Formula & Space group & System & Theory & Remark & Result \\
\hline
aqueous [Ru(CH3N5)2(OH)2(H2O)2]⁺ ion & - & octahedral, doublet, ligand bound by 2 ring N, protonated at ring N ×2; ligand, in any protonation state: 5-aminotetrazolate & ωB97M-V/SMD//B3LYP-D4 with no outer waters & - & E(HOMO) -8.844 eV; LUMO energy (may be a diffuse state) -0.110 eV; continuum solvation free energy ΔG_solv -300.2 kJ/mol; electric dipole moment with respect to the center of mass 3.14 D \\
α-cristobalite SiO2(101) with 4.9 Q³ silanols/nm² & - & O atom (in C4H11OSi; bonded to C and Si; accepting 2 H bonds from O) of the adsorbed product of the step O-H* + SiMe3(OEt) → O-SiMe2(OEt)* + CH4, coverage 0.61 × 10¹⁴ cm⁻² & HSE06 ΔSCF on r2SCAN+rVV10 geometries & its lab check passed, but had no case like this; the product may have lower forms & O 1s XPS peak position on a binding-energy scale zeroed at the adsorbate-free surface's vacuum level and calibrated with one measured line 538.30 eV; O 1s binding energy shift relative to the substrate peak 0.35 eV \\
pristine RuAl(110) & - & Cl atom (bonded to Si) of intact adsorbed SiMeCl3, coverage 1.00 × 10¹⁴ cm⁻² & r2SCAN ΔSCF on r2SCAN+rVV10 geometries & not checked against measurements; at best metastable, as a reacted form is lower & initial-state part of the Cl 2p3/2 shift (relative to Cl bonded to Si in gaseous SiMeCl3, after adding the adsorbate-free surface's work function) 0.97 eV \\
IrSi & Pnma & interstitial C, under 1 bar each of CH4 and H2, if no compound forms & r2SCAN & not checked against measurements & log10 of the carbon solubility (atoms per host atom) at 100 °C -41.9; log10 of the carbon solubility (atoms per host atom) at 400 °C -21.0; log10 of the carbon solubility (atoms per host atom) at 800 °C -11.1 \\
surface reaction CHOH(ads) → COH(ads) + H(ads) on the Mo/N-terminated (001) plane of β-Mo2N & - & - & harmonic transition-state theory on RPBE//rev-vdW-DF2 & only an estimate, as no saddle converged & log10(k_rev/s⁻¹) at 300 °C, per site at unit coverages 6.2 \\
hydroxylated bixbyite In2O3 (111) slab, 3.4 bridging OH per nm², 2.3 OH per nm² replaced by Cl & - & reaction OH(surface) + 1/2 Cl2(g) → Cl(surface) + 1/2 O2(g) + 1/2 H2(g), A = 1.78 nm² per surface cell & RPBE//r2SCAN+rVV10 & not checked against measurements & mean reaction energy between zero coverage and this coverage 0.72 eV \\
gaseous TaO & - & name: tantalum monoxide & binary-encounter-Bethe (BEB) theory on Hartree-Fock orbitals with an ωB97M-V threshold & not checked against measurements; Hartree-Fock's electronic state may differ from DFT's & total electron-impact ionization cross section at 10 eV 0.592 Å²; total electron-impact ionization cross section at 12 eV 1.30 Å²; total electron-impact ionization cross section at 15 eV 2.30 Å²; total electron-impact ionization cross section at 20 eV 3.85 Å²; total electron-impact ionization cross section at 30 eV 5.50 Å²; total electron-impact ionization cross section at 50 eV 6.48 Å² \\
reaction Mo(CH2CHCH2)Cp(CO)2(g) + 4 HCHO(g) → Mo(s) + 4 C2H2(g) + 6 CO(g) + 5 H2(g) & - & - & r2SCAN+rVV10//rev-vdW-DF2 & this method missed its lab check, putting depositions too far uphill & ΔE_elec of reaction 13.52 eV; reaction free energy at 200 °C with each gas at 1 bar 5.31 eV; reaction free energy at 300 °C with each gas at 1 bar 3.88 eV; reaction free energy at 400 °C with each gas at 1 bar 2.45 eV \\
a-InGaZnO4 & - & O atom (bonded to 1 In and 2 Ga; 2.67 Å from the defect) at an O vacancy holding one H (charge +1; as H on metal; the missing O was bonded to 1 In, 1 Ga and 1 Zn; nearest metals Zn at 2.0 Å, Ga at 2.0 Å, In at 2.5 Å, Ga at 2.7 Å and Ga at 3.1 Å) & HSE06 on r2SCAN geometries & such values missed their lab check; a learned potential made the glass & nuclear quadrupole coupling constant C_Q of ¹⁷O 5.67 MHz \\
gaseous RuHF2⁺ & - & triplet, cation of: difluorohydridoruthenium & ωB97X-D3(BJ) & - & Ru–H distance 1.540 Å; center–ligand internuclear distance R(Ru–F) 1.750 Å; F–Ru–F interatomic angle 127 °; F-Ru-H bond angle 96 ° \\
Rh(OH)2⁺ formation from gas-phase RhO(OH)2 (e⁻ + RhO(OH)2 → Rh(OH)2⁺ + O + 2e⁻) & - & - & PBE0-D3(BJ)//ωB97X-D3(BJ) & not checked against measurements; a ground state's spin is unsure & thermochemical threshold at 0 K 12.92 eV \\
a-Si3N4 with an areal density of 4.3 per nm² for NH2 and 4.3 per nm² for NH & - & reaction NH2* + FC6H4NH2 → C6H5FN* + NH3, slab cell with a surface area of 1.16 nm² & r2SCAN+rVV10 & this method missed its lab check on barriers; its edge-sharing tetrahedra may be unusually reactive; one patch of a glass that a learned potential made; the adsorbed and transition states count from slightly different forms of the surface; the slab has a lower form & activation barrier from the adsorbed state 1.82 eV \\